DFT (PBEsol) run on tetragonal TiNi8 [I4/mmm] finished: cell parameter a = 7.426 Å, lattice constant c = 3.505 Å, ρ = 8.890 g/cm^3, mean nearest-neighbour (NN) spacing = 2.452 Å, mean nearest-neighbour (NN) distance of nickel for a coordination number of 12 = 2.475 Å
DFT (LDA) run on rhombohedral InGa4P5 [R3m], (11-20) slab, 7.8 Å thick film finished: CBM depth below vacuum = 4.3 eV
vdW-DF3-opt2 run on monoclinic Sr5CaO6 [C2/m], (010) slab, 5.4 Å thick film finished: CBM depth below vacuum = 2.3 eV
rVV10 run on monoclinic InSe2 [C2/m] finished: compression modulus = 34 GPa
HSE06+D3 run on rhombohedral Bi2S2Te [R-3m], ultrathin sheet, 2L finished: theoretical direct gap Eg,dir = 1.892 eV
PET-OMat-S (machine-learned potential) run on orthorhombic CaRu2SiP [Fmm2] finished: average volume per atom = 17 Å³/atom
DFT (r2SCAN) run on orthorhombic Ba2SeTe [Pmmn] finished: average volume per atom = 40 Å³/atom
DFT (PBEsol) run on Cd5B3O9Cl [Cm], neutral Cd vacancy (next to 2 Cl and 4 O), 36-atom cell finished: net spin magnetic moment per cell = 2 Bohr magnetons, largest local magnetic moment (spin contribution) = 0.113 Bohr magnetons
DFT (PBEsol) run on orthorhombic Ca2IrRhZn4 [Amm2] finished: N(E) within ~0.4 eV of EF = 0.428 states/eV per atom, ω_max(Γ) of the simulation cell = 216.2 1/cm
DFT (LDA) run on wurtzite zinc telluride, Bi-on-Zn substitution, substituted fraction x = 1/18 (remark: doubtful: the moment doesn't fit the electron count, so bands are partly filled on this k-mesh) finished: net spin magnetic moment per cell = 0.665 Bohr magnetons, largest local magnetic moment (spin contribution) = 0.365 Bohr magnetons
DFT (PBEsol) run on tetragonal Sc2Ti2Sn2O [I4/mmm] finished: N(E) within ~0.4 eV of EF = 0.828 states/eV per atom
hybrid DFT (HSE06) run on tetragonal AgCu6 [I4/mmm], Pt-on-Ag substitution, substituted fraction x = 1/5 finished: substitution energy E_sub = -0.8 eV
DFT (r2SCAN) run on cubic Ni3AuO [Pm-3m], Cl-on-O substitution, substituted fraction x = 1/7 (remark: doubtful) finished: substitution energy E_sub = 2.9 eV
hybrid DFT (HSE06) run on rhombohedral HgZnSSe [R3m], (11-20) slab, 8.1 Å thick film finished: CBM depth below vacuum = 4.1 eV
SCAN run on tetragonal Na2PdH4 [I4/mmm], neutral vacant Pd site, 28-atom simulation cell, with respect to the elemental phases (remark: doubtful: it includes the strain energy of another functional's geometry) finished: formation energy = 2.3 eV
DFT (PBEsol) run on tetragonal InAl8 [I4/mmm] finished: elastic stiffness constant C33 = 113.9 GPa, elastic stiffness constant C44 = 22.83 GPa, Poisson's ratio (Voigt–Reuss–Hill average) = 0.368, polycrystalline longitudinal sound velocity = 5.385 km s⁻¹, aggregate shear-wave velocity VS = 2.461 km s⁻¹, elastic Debye temperature θD = 319.6 K